Crystal	Symmetry	Case	Theory	Remark	Result
FeB-type TiSi	-	(100)-oriented surface, 9.7 Å slab	LDA	doubtful: it includes the strain energy of another functional's geometry	surface energy 2.80 J/m²
ZrHfGeSiO8	Pmmm	-	B3LYP	-	calculated band gap 3.31 eV